Computed values

At the rev-vdW-DF2 level, the MoBr adsorbate on Mo(110) (remark: some starts fell apart, so it may be short-lived) shows a total net Bader charge summed over the adsorbate atoms of -0.38 e, an adsorption-induced work function shift Δφ for a surface area of 1.12 nm² per adsorbate of -0.18 eV and a maximum harmonic vibrational wavenumber of the adsorbate of 227 1/cm.
According to rev-vdW-DF2, CN adsorbed on Ru(0001) precovered with 7.9 CH per nm² (1.02 nm² cell) (remark: the layer has a lower arrangement that the search missed) has a total net Bader charge summed over the adsorbate atoms of -0.71 e, an adsorption-induced work function shift Δφ of 0.17 eV and a maximum harmonic vibrational wavenumber of the adsorbate of 1678 1/cm.
At the r²SCAN+rVV10 level, TiF4/a-SiO2 with 4.1 surface OH groups per nm² (not dissociated, surface concentration 0.69E14 cm-2) (remark: one small patch, and a learned potential made the glass; the surface is metastable, as it has a lower form) shows a q_ads (Bader, net) of -0.12 e and a shift in the local vacuum level above the surface upon adsorption of 0.89 eV.
According to r²SCAN+rVV10, NH3/a-Al2O3 with 7.2 surface OH groups per nm² (not dissociated, surface concentration 0.90E14 cm-2) (remark: one small patch, and a learned potential made the glass; the surface is metastable, as it has a lower form) has a q_ads (Bader, net) of 0.04 e and a shift in the local vacuum level above the surface upon adsorption of -0.72 eV.
According to rev-vdW-DF2, the CH3C(O)CHCHCHCH adsorbate on Rh(111) has a total net Bader charge summed over the adsorbate atoms of -0.60 e, an adsorption-induced work function shift Δφ for a surface area of 1.01 nm² per adsorbate of -0.97 eV and a maximum harmonic vibrational wavenumber of the adsorbate of 3031 1/cm.
According to rev-vdW-DF2, CO adsorbed on Ir(111) precovered with 4.8 CH3C per nm² (1.03 nm² cell) has a total net Bader charge summed over the adsorbate atoms of -0.19 e, an adsorption-induced work function shift Δφ of 0.17 eV and a maximum harmonic vibrational wavenumber of the adsorbate of 1958 1/cm.